hydroxylated α-cristobalite SiO2(101) (single silanols, 4.9 OH/nm²), reaction Ga-O-H* + InMe3 → Ga-O-InMe2* + CH4 (next cycle's ligand exchange; following O-H* + GaMe3 → O-GaMe2* + CH4 and then O-GaMe2* + H2O → O-GaMe(OH)* + CH4 and then O-GaMe(OH)* + H2O → O-Ga(OH)2* + CH4; the grafted Ga is bonded to one O and one OH of the surface), 1.63 nm² cell | rev-vdW-DF2//r²SCAN+rVV10 (remark: r2SCAN+rVV10 missed its lab check on barriers; the reference surface relaxed to a lower form; the starting fragment isn't quite the equation's) | energy barrier relative to the adsorbed reactants: 0.36 eV | transition state energy ETS referenced to the non-interacting reactants: -0.50 eV | ΔE‡_rev (adsorbed products → TS): 1.19 eV
Ge(100)-2×1 covered by OH and H (one each per dimer), same-side OH arrangement along the dimer row, reaction O-H* + Sn(NMe2)4 → O-Sn(NMe2)3* + HNMe2 (first ligand exchange), 1.28 nm² cell | ωB97M-V//r²SCAN+rVV10 (remark: r2SCAN+rVV10 missed its lab check on barriers) | activation barrier relative to the adsorbed state: 0.11 eV | relative energy of the transition state (zero = separated reactants): -1.02 eV | ΔE‡_rev (adsorbed products): 0.48 eV | Ea,overall incl. desorption (largest energy increase from any state to a later one): 0.39 eV
Si0.5Ge0.5(100)(2×1) with two H per dimer (one on each atom), etch step (*Ge)2(*SiH)Ge(OH) + H2O(g) + H2O(g) → (*Ge)(*SiH)Ge(OH)2 + *GeH + H2O(g) (H2O breaking the Ge-Ge back bond, with a second H2O as the proton's relay), 1.22 nm² cell | r²SCAN+rVV10 (remark: this method missed its lab check on barriers; one random arrangement of the alloy) | activation barrier relative to the adsorbed reactants: 1.86 eV | transition state energy ETS referenced to the free reactants: 0.83 eV | ΔE‡_rev (adsorbed products → TS): 1.01 eV
clean Si(001)-(2×1) under −3.0% biaxial strain, reaction S (adatom) + Si (top layer) → S (top layer) + Si (adatom) (an adatom's exchange into the top layer), 2.22 nm² cell | rev-vdW-DF2//r²SCAN+rVV10 (remark: not checked against measurements) | kinetic barrier, largest minimum-to-TS energy rise: 1.41 eV | activation energy of the reverse step, largest rise from a minimum to a saddle: 0.89 eV
Si(111), with one H on each top Si atom, etch step (*Si)SiI3 + HI(g) → *SiH + SiI4(g) (HI breaking the last Si-Si back bond; once the site has reacted with 2 HI), 1.15 nm² cell | rev-vdW-DF2//r²SCAN+rVV10 (remark: r2SCAN+rVV10 missed its lab check on barriers; a lower path may exist; other bonds change too) | activation barrier relative to the adsorbed reactants: 1.40 eV | transition state energy ETS referenced to the free reactants: 1.12 eV | effective activation energy Ea,eff (largest rise from any state to any subsequent state, desorption included): 1.40 eV
InGaZnO4 (amorphous), reaction Zn-O + CH3OH → Zn-OCH3 + H-O of one molecule with one Zn-O bond, at the bond with the lowest transition state found | rev-vdW-DF2 on r²SCAN+rVV10 geometries (remark: barely checked against measurements; a learned potential made the glass; probably about 0.2 eV too low, to judge by coupled cluster on molecules; the search is unsure in glasses with a metal; the molecule may have easier ways to react; a higher saddle may lie on the way; includes the molecule's move from another atom, where it may react more easily) | reaction barrier measured from the molecule's most stable state beside the bond: 0.02 eV
bare GaAs(110), etch step *GaBr + HBr(g) → *GaBr-Br + H (on 1 As), where Br is shared with Ga (HBr splitting its H-Br bond; once the site has reacted with 1 HBr), 1.35 nm² cell | RPBE//r²SCAN+rVV10 (remark: not checked against measurements; a barrierless path may exist; a higher saddle may lie on the way; the molecule first splits at other atoms; the saddle covers only a later part of the step) | activation barrier with respect to the path's initial configuration: 0.71 eV | transition state energy ETS referenced to the free reactants: -0.03 eV
hydroxylated α-Al2O3(0001), with 15.3 bridging OH per nm², reaction O-H* + Ga(NMe2)3 → O-Ga(NMe2)2* + HNMe2 (first ligand exchange), 1.37 nm² cell | r²SCAN+rVV10 (remark: this method missed its lab check on barriers; a lower path may exist) | energy barrier relative to the adsorbed reactants: 0.56 eV | transition state energy ETS referenced to the non-interacting reactants: -1.16 eV
a-Si3N4 surface model with 4.3 NH2 sites and 4.3 NH sites per nm², etch step (*N)2(*NH)Si(NH2) + HCl(g) → (*N)2(*NH)SiCl + NH3(g) (HCl replacing NH2), at the Si that starts bonded to N at 1.71, N at 1.71, N at 1.81 and N at 1.85 Å, whose 1.71 Å bond breaks, 1.16 nm² cell | rev-vdW-DF2//r²SCAN+rVV10 (remark: r2SCAN+rVV10 missed its lab check on barriers; a higher saddle may lie on the way; a proton is already shared or passed in the adsorbed state; its edge-sharing tetrahedra may be unusually reactive; one patch of a glass that a learned potential made; one site of one small amorphous model; the saddle covers only a later part of the step; the surface is metastable, as it has a lower form) | activation barrier relative to the adsorbed reactants: 1.52 eV
clean m-ZrO2(001), etch step CH3Cl(g) → CH3 (on 1 O) + Cl (on 2 Zr) (CH3Cl breaking its C-Cl bond), 1.07 nm² cell | HSE06-D3(BJ)//r²SCAN+rVV10 (remark: not checked against measurements; the surface is metastable, as it has a lower form) | activation barrier relative to the adsorbed state: 1.96 eV | apparent activation barrier relative to the separated reactants: 1.09 eV | transition-state energy relative to the final state, ETS − EFS: 3.19 eV
otherwise clean AlN(11-20), reaction Cl* + H* → HCl(g) (recombinative desorption) at two bonded surface atoms (Al-Cl and N-H), 1.07 nm² cell | HSE06-D3(BJ)//r²SCAN+rVV10 (remark: r2SCAN+rVV10 missed its lab check on barriers; a lower path may exist; no saddle was found) | barrier height ΔE‡: 2.71 eV
clean m-HfO2(-111), ligand transfer O* + BBr3 → O-BBr2* + Br*, which hands Br to a top Hf atom (originally bonded to 6 O), 1.31 nm² cell | HSE06-D3(BJ)//r²SCAN+rVV10 (remark: not checked against measurements; a higher saddle may lie on the way) | activation barrier relative to the adsorbed state: 0.31 eV
LiF(100) facet, ligand transfer F* + TiBr4 → Br* + TiFBr3, which hands Br to a top Li atom (originally bonded to 5 F), 1.18 nm² cell | ωB97M-V//r²SCAN+rVV10 (remark: r2SCAN+rVV10 missed its lab check on barriers; a lower path may exist; the products lie above the transition state; the saddle covers only part of the step) | reaction barrier with respect to the path's starting point: 0.13 eV | apparent activation barrier relative to the separated reactants: -0.31 eV | Ea,overall (largest rise from any state to a later one, incl. desorption): 0.54 eV
bare Pt(111), reaction C5H5* → C5H4* + H* (ligand's decomposition on a metal; following CpH → C5H5* + H), 1.07 nm² cell | r²SCAN+rVV10 (remark: its electronic state is in doubt) | forward reaction barrier, Ea,fwd: 1.41 eV | reverse barrier height Eb,rev: 0.46 eV
CuCl(110) facet, ligand transfer Cl* + Hacnac → acnac* + HCl (acnac = 4-iminopent-2-en-2-olate), which hands acnac to a top Cu atom (originally bonded to 3 Cl), 1.60 nm² cell | RPBE//r²SCAN+rVV10 (remark: r2SCAN+rVV10 missed its lab check on barriers; no saddle was found; other bonds change too; the product has a lower form; the whole slab distorted, so it may not be the real surface) | activation barrier relative to the adsorbed state: 1.56 eV
H-saturated 4H-SiC(11-20), reaction Cl(g) + H* → HCl(g) (abstraction by a radical) at a surface Si atom, 1.07 nm² cell | HSE06-D3(BJ)//r²SCAN+rVV10 with a ωB97M-V cluster correction (remark: r2SCAN+rVV10 missed its lab check on barriers; a barrierless path may exist; a lower path may exist; other bonds change too) | barrier height with respect to the start of the path: 0.64 eV | relative energy of the transition state (zero = separated reactants): -0.16 eV | ΔE‡_rev (adsorbed products): 0.59 eV | Ea,overall incl. desorption (largest energy increase from any state to a later one): 0.64 eV
HfAl2O5 (amorphous), reaction Hf-O + NH3 → Hf-NH2 + H-O of one molecule with one Hf-O bond, at one 3.89 Å bond picked for a low transition state, with the attacked Hf bonded to 6 O, and the leaving O to 1 Al and 2 Hf at angles of 64°, 67° and 134° to the bond | rev-vdW-DF2 on r²SCAN+rVV10 geometries (remark: barely checked against measurements; a learned potential made the glass; other bonds change too; probably about 0.2 eV too low, to judge by coupled cluster on molecules; the search is unsure in glasses with a metal; the attacked bond doesn't fully break; a higher saddle may lie on the way) | reaction barrier measured from the molecule's most stable state beside the bond: 0.48 eV
Y2O3 (amorphous), reaction Y-O + H2 → Y-H + H-O of one molecule with one Y-O bond, at one 2.29 Å bond picked for a low transition state, with the attacked Y bonded to 6 O, and the leaving O to 3 Y at angles of 104° and 151° to the bond | PBE0-D3(BJ) on r²SCAN+rVV10 geometries (remark: barely checked against measurements; a learned potential made the glass; probably about 0.2 eV too low, to judge by coupled cluster on molecules; the search is unsure in glasses with a metal; includes the molecule's move from another atom, where it may react more easily; next to no barrier is left with zero-point energy; the attacked bond doesn't fully break) | reaction barrier measured from the molecule's most stable state beside the bond: 0.04 eV
TiO2 (amorphous), reaction Ti-O + CH3OH → Ti-OCH3 + H-O of one molecule with one Ti-O bond, at one 1.96 Å bond picked as typical, with the attacked Ti bonded to 6 O, and the leaving O to 3 Ti at angles of 99° and 102° to the bond | rev-vdW-DF2 on r²SCAN+rVV10 geometries (remark: barely checked against measurements; a learned potential made the glass; other bonds change too; probably about 0.2 eV too low, to judge by coupled cluster on molecules; the search is unsure in glasses with a metal; includes the molecule's move from another atom, where it may react more easily; the attacked bond doesn't fully break) | reaction barrier measured from the molecule's most stable state beside the bond: 3.72 eV
clean InSb (110), reaction Ga(CH3)3(g) → Ga(CH3)2* + CH3* (dissociative adsorption; Ga(CH3)2 goes to the Sb atom and CH3 to the In atom) at two bonded surface atoms (bare In and bare Sb), 1.80 nm² cell | r²SCAN+rVV10 (remark: this method missed its lab check on barriers) | activation barrier relative to the adsorbed state: 0.27 eV | relative energy of the transition state (zero = separated reactants): -0.42 eV | reverse barrier height Eb,rev: 0.49 eV | overall activation energy, largest rise from any state to a later one: 0.27 eV
clean (001) surface of germanium with 2×1 periodicity, reaction Sb (second layer) + Ge (top layer) → Sb (top layer) + Ge (second layer) (direct exchange between the top two layers; the two bonded atoms swap places directly, with no adatom or vacancy to help), 2.56 nm² cell | rev-vdW-DF2//r²SCAN+rVV10 (remark: not checked against measurements; a bare dimer is flat rather than buckled in some state; the reference surface relaxed to a lower form) | kinetic barrier, largest minimum-to-TS energy rise: 0.94 eV | activation energy of the reverse step, largest rise from a minimum to a saddle: 1.45 eV
clean InAs(111)B-(2×2) surface, reaction GaCl3(g) → GaCl2* + Cl* (dissociative adsorption) at two atoms of one trimer (bare As and bare As), 1.92 nm² cell | r²SCAN+rVV10 (remark: this method missed its lab check on barriers) | activation barrier relative to the adsorbed state: 1.41 eV | relative energy of the transition state (zero = separated reactants): 0.38 eV | reverse barrier height Eb,rev: 0.83 eV
amorphous Ta2O5 with 4.7 OH/nm², reaction O-H* + O-Ti(OiPr)3* → (O)2Ti(OiPr)2* + iPrOH (later ligand exchange; following O-H* + Ti(OiPr)4 → O-Ti(OiPr)3* + iPrOH; the grafted Ti is bonded to two O and one OH of the surface), 1.27 nm² cell | HSE06-D3(BJ)//r²SCAN+rVV10 (remark: r2SCAN+rVV10 missed its lab check on barriers; one patch of a glass that a learned potential made) | barrier height with respect to the start of the path: 0.23 eV | ΔE‡_rev (adsorbed products): 0.20 eV
hydroxylated rutile SnO2(110), with 4.7 terminal OH and 4.7 bridging OH per nm², etch step *Sn + *OH + HF(g) + HF(g) → *Sn-F + HF(g) + H2O(g) (HF turning OH into H2O, with a second HF as the proton's relay), 1.29 nm² cell | r²SCAN+rVV10 (remark: not checked against measurements; sensitive to the slab's thickness) | activation barrier relative to the adsorbed reactants: 0.77 eV | transition state energy ETS referenced to the free reactants: -0.51 eV | ΔE‡_rev (adsorbed products → TS): 0.99 eV | effective activation energy Ea,eff (largest rise from any state to any subsequent state, desorption included): 1.29 eV